{"compound": "CrMo8W2", "space_group": "C2/m", "system": "(100) facet, 15.3 Å thin film", "method": "DFT-PBEsol", "WF [eV]": 4.34}
{"compound": "Al2Hf6N", "space_group": "Fm-3m", "system": "(111) facet, 20.1 Å thin film", "method": "DFT-HSE06", "WF [eV]": 4.26}